DFT results

WC predicts that FeZrScGe₂ (C2/m) (remark: doubtful: it includes the strain energy of another functional's geometry) has a heat of formation of -0.7 eV per atom.
r²SCAN+rVV10 predicts that MoSbBi (C2/m) has a heat of formation of 0.1 eV per atom.
PET-OMat-S (machine-learned potential) gives In2GaYN4 (Amm2) a heat of formation of -0.4 eV per atom.
HSE06 predicts that MoCoSi (F-43m) has a heat of formation of 0.0 eV per atom.
PET-OMat-S (machine-learned potential) predicts that Hf3NbN (Pm-3m) has a heat of formation of -0.7 eV per atom.
AM05 gives PbSnS3 (P4/mbm) a heat of formation of -0.3 eV per atom.
r2SCAN predicts that Ga₂MgSrBaAs₄ (Cm) has a heat of formation of -0.9 eV per atom.
HSE06 predicts that AuK₂Cs₃As₂ (R3̄m) has a heat of formation of -0.5 eV per atom.
PBEsol predicts that double perovskite AlSr₂SbO₆ has a heat of formation of -2.7 eV per atom.
HSE06 predicts that Hf2MoPb (P4/mmm) (remark: doubtful: it includes the strain energy of another functional's geometry) has a heat of formation of -0.2 eV per atom.
r2SCAN predicts that AlIn₅N₄P₂ (P3m1) has a heat of formation of -0.2 eV per atom.
PBEsol gives GaIn₂P₃ (C2/m) a heat of formation of 0.0 eV per atom.
optPBE-vdW predicts that TiRu6Al5 (Cmmm) has a heat of formation of -0.7 eV per atom.
PBEsol gives HfTi2B4 (Immm) a heat of formation of -1.0 eV per atom.
AM05 predicts that TaMo2 (P63/mmc) (remark: doubtful: it includes the strain energy of another functional's geometry) has a heat of formation of 0.1 eV per atom.
PBEsol gives TaZrK₂O₆ (Fm3̄m) a heat of formation of -2.6 eV per atom.